First-principles data

crystal, symmetry, system, method, remark, result
LiYTi2O6, R3, +1% uniaxial strain along [11-20], HSE06, -, lattice constant c 13.49 Å; density 4.386 g/cm³; mean distance to the nearest neighbour 1.918 Å; shortest distance from Y to its first shell of neighbours 2.212 Å; longest distance from Y to its first shell of neighbours 2.391 Å; mean transverse strain -0.290 %
Ca2Zn3S3Te2, R3m, -, HSE06, -, energy of formation -1.19 eV per atom
tetragonal CHN, -, pressure: 4 GPa, r²SCAN+D3(BJ), doubtful, hole mass (harmonic mean over directions) 1.927 m_e
Sr2In6Cd, P-3m1, -, WC, -, energy of formation -0.38 eV per atom
YLuSi2, Amm2, -, HSEsol, -, calculated band gap 0.00 eV
C14H24N2NiO15P4, C2/c, pressure: 1 GPa, mBEEF, -, calculated band gap 3.10 eV
Cs2InSb, P21/m, -, RS-DDH, -, calculated band gap 0.95 eV
Ti4Rh4Bi3As, P-43m, -, SOGGA, without LO-TO splitting, top optical phonon 263 cm⁻¹
Na2AlBSe4, I-4, -, HSE06, -, energy of formation -0.87 eV per atom
HfTi2Pt4Sb4, Ama2, -, PBEsol+DMFT, -, largest lasting moment of a d shell in the paramagnet 0.000 μB; largest instantaneous moment of a d shell 1.586 μB
In4N2AsSb, Pmm2, -, HSE06, -, volume 22.4 Å³ per atom
Al3B2N3As2, R3m, -, PBEsol, -, energy of formation -0.47 eV per atom
PtCuGaAl, F-43m, -, N12, -, energy of formation -0.52 eV per atom
PbTiAs2O8, C2/m, -, PBEsol, -, median energy of the optical transitions 6.429 eV; hole mass (harmonic mean over directions) 0.962 m_e
K4Ta3NbO12, Im-3m, "under biaxial strain of +2% in the (111) plane, other dimensions fixed", HSE06, -, "calculated smallest direct gap 3.194 eV; energy relative to the unstrained cell 14.24 meV/atom; mean in-plane stress, positive in tension 9.028 GPa"
C14H16P2S6, P-1, at 4 GPa, PET-OMat-S+D3(BJ) (machine-learned potential), -, volume 9.6 Å³ per atom
Pd2In, C2/m, -, HSE06, without LO-TO splitting, top optical phonon 194 cm⁻¹
Cr2N, I41/amd, -, MS-B86bl, -, density of states within about 0.2 eV of the Fermi level 1.052 states/eV per atom; energy relative to the P-31m structure 56.73 meV/atom
SnPb4S3Se2, I4/mmm, -, HSE06, -, volume 27.4 Å³ per atom
Co4Rh5Zn, P4/mmm, -, r²SCAN, -, density of states within about 0.2 eV of the Fermi level 0.783 states/eV per atom; spin polarisation near the Fermi level -52.90 %; largest spin moment on one atom 2.227 μB
trigonal elemental selenium, P3121, strained +1.5% in shear between [11-20] and [0001], r²SCAN+D3(BJ), doubtful: it relaxed to a cell whose proportions differ from the given one's by over 8%, mean electron mass 0.22 electron masses
Ca2YSe3, P-3m1, cell parameters taken from Ca2YS3, HISS, -, calculated band gap 0.00 eV
Zr4SeS5Te2, P1, -, r²SCAN+D3(BJ), -, density 4.660 g/cm³; mean distance to the nearest neighbour 2.622 Å; lattice constant a 7.294 Å; lattice constant b 7.308 Å; lattice constant c 7.514 Å; mean distance from the Zr site to its 6 nearest neighbours 2.665 Å
MgPd5Al4, P4/mmm, -, PBEsol, -, density of states within about 0.2 eV of the Fermi level 0.340 states/eV per atom